| Crystal | Symmetry | Case | Functional | Result |
|---|---|---|---|---|
| (110) Mg2 O8 Si3 surface | C2/m, No. 12 | slab thickness = 14.2 Å | DFT (PBEsol) | calculated minimum vertical band gap 4.378 eV |
| IrSn4 | P4/nbm | (100) surface, 9.5 Å film | TASK | work function 4.14 eV |